Calculated properties

Task: estimate the DFT-r2SCAN result for the CdIn5O8(111) surface (space group F-43m, no. 216).
Answer: surface formation energy 0.79 J m⁻²

Q: What does DFT-r2SCAN give for the As4BeHgSi2(100) surface (space group I-4, no. 82)?
A: The surface formation energy is 0.59 J m⁻².

Task: estimate the DFT-r2SCAN result for the (201) surface of KPtIn6 (space group P4/mmm).
Answer: surface formation energy 0.60 J m⁻²

Task: estimate the DFT-r2SCAN result for the Ba3Ga3N5(001) surface (space group C2/c, no. 15).
Answer: surface formation energy 0.75 J m⁻²

Task: estimate the r2SCAN+rVV10 result for the (110) surface of Pb7SnTe8 (space group Fm-3m).
Answer: surface formation energy 0.42 J m⁻²

Task: estimate the DFT-r2SCAN result for the orthorhombic IrO3Sr(110) surface.
Answer: surface formation energy 1.22 J m⁻²

Task: estimate the r2SCAN+rVV10 result for the N(112) surface (space group P42/mnm, no. 136).
Answer: surface formation energy 0.05 J m⁻²

Q: What does r2SCAN+rVV10 give for the Bi2F4O(110) surface (space group C2/c, no. 15)?
A: The surface formation energy is 0.48 J m⁻².

Task: estimate the DFT-r2SCAN result for the (13-3) surface of Mg2CdSe3 (space group Cc).
Answer: surface formation energy 0.49 J m⁻²

Q: What does DFT-r2SCAN give for the Al8Fe4Sm(100) surface (space group I4/mmm, no. 139)?
A: The surface formation energy is 1.60 J m⁻².

Q: What does DFT-r2SCAN give for the CuLa4(121) surface (space group I4/m, no. 87)?
A: The surface formation energy is 0.78 J m⁻².

Q: What does DFT-r2SCAN give for the Ge2Na4S6Sn(110) surface (space group C2, no. 5)?
A: The surface formation energy is 0.31 J m⁻².

Task: estimate the r2SCAN+rVV10 result for the Ba2Bi(101) surface (space group I4/mmm, no. 139).
Answer: surface formation energy 0.52 J m⁻²

Task: estimate the DFT-r2SCAN result for the Cu4O4STe(201) surface (space group P213, no. 198).
Answer: surface formation energy 0.43 J m⁻²

Q: What does DFT-r2SCAN give for the O8Pb3Sr2(31-1) surface (space group C2/m, no. 12)?
A: The surface formation energy is 0.71 J m⁻².

Q: What does DFT-r2SCAN give for the (001) surface of α-MoSi2 (space group I4/mmm)?
A: The surface formation energy is 2.46 J m⁻².

Q: What does DFT-r2SCAN give for the B3Ca4LiN6(310) surface (space group Im-3m, no. 229)?
A: The surface formation energy is 1.43 J m⁻².

Task: estimate the r2SCAN+U result for the antiferrodistortive O3SrTi(111) surface.
Answer: surface formation energy 1.25 J m⁻²

Task: estimate the DFT-r2SCAN result for the (20-1) surface of Pd5Se2 (space group C2/c).
Answer: surface formation energy 0.71 J m⁻²

Task: estimate the DFT-r2SCAN result for the As5K2NdO15(010) surface (space group Cc, no. 9) (remark: perhaps lowered by a distortion).
Answer: surface formation energy 0.63 J m⁻²

Q: What does DFT-r2SCAN give for the Nb4O12Sr3(211) surface (space group Im-3m, no. 229)?
A: The surface formation energy is 1.37 J m⁻².

Task: estimate the DFT-r2SCAN result for the (111) surface of Ba2TbWO6 (space group Fm-3m).
Answer: surface formation energy 1.26 J m⁻²

Task: estimate the DFT-r2SCAN result for the AlGd3O(221) surface (space group Pm-3m, no. 221).
Answer: surface formation energy 1.22 J m⁻²

Task: estimate the r2SCAN+rVV10 result for the As3Se2(10-17) surface (space group R-3m, no. 166) (remark: perhaps lowered by a distortion).
Answer: surface formation energy 0.26 J m⁻²

Q: What does DFT-r2SCAN give for the AlInP2(113) surface (space group P-4m2, no. 115)?
A: The surface formation energy is 1.02 J m⁻².

Task: estimate the DFT-r2SCAN result for the Al2Co2Si(10-10) surface (space group P-3m1, no. 164) (treated as non-magnetic).
Answer: surface formation energy 2.16 J m⁻²

Task: estimate the DFT-r2SCAN result for the α-Hf(10-11) surface.
Answer: surface formation energy 1.96 J m⁻²

Task: estimate the DFT-r2SCAN result for the (10-10) surface of SrSn4O9 (space group P321).
Answer: surface formation energy 0.79 J m⁻²

Task: estimate the DFT-r2SCAN result for the CuPS5Ti(010) surface (space group P-1, no. 2).
Answer: surface formation energy 0.03 J m⁻²

Task: estimate the DFT-r2SCAN result for the (101) surface of τ-MnAl (space group P4/mmm).
Answer: surface formation energy 1.61 J m⁻²

Q: What does DFT-r2SCAN give for the InS3Sc(0001) surface (space group R3c, no. 161)?
A: The surface formation energy is 0.40 J m⁻².

Task: estimate the DFT-r2SCAN result for the (110) surface of LiInSnO4 (space group Imma).
Answer: surface formation energy 1.02 J m⁻²